Calculated properties

Hf2Nb2Al3 [P6/mmm] | r2SCAN | electronic DOS at the Fermi energy 0.44 per eV per atom
Mo8Zr3Hf [No. 160] | r2SCAN | electronic DOS at the Fermi energy 0.52 per eV per atom
TaCuSr2S5 [No. 36] | r2SCAN | electronic DOS at the Fermi energy 0.091 per eV per atom
InAg14Cu [No. 38] | r2SCAN | electronic DOS at the Fermi energy 0.26 per eV per atom